DFT results

compound  symmetry  system  method  remark  IP [eV]
CdI2-type MgI2  -  2D sheet, 4 layers thick  HSE06@PBE  -  6.96
monoclinic HfO2  P21/c  (001) surface, 7.8 Å film  HSE06@PBE  -  8.46
InCl (100)  Cmcm  8.6 Å thick  r²SCAN  -  5.30
Si (111)  -  hydrogen-terminated film, 6.3 Å thick  PBE  -  4.91
rock-salt CaTe (001)  Fm-3m  12.6 Å thick  WC  -  4.58
Cd2SnO4  Pbam  (010) surface, 14.9 Å film  PBE+D3(BJ)  -  5.86
LiSbTe2 (11-20)  P-3m1  6.4 Å thick  PBE  -  4.88
Cs2TiCl3Br3 (11-20)  R3m  3.7 Å thick  PBEsol  -  6.45
Bi2SSeTe  -  sheet  PBEsol  doubtful  5.73
LaCN2Cl (010)  P21/m  8.0 Å thick  PBEsol  -  5.60
Sc2In2AlN5 (010)  Imm2  6.8 Å thick  optB88-vdW  -  4.44
PbBi2Se4  R-3m  sheet, 2 layers  HSE06  -  5.93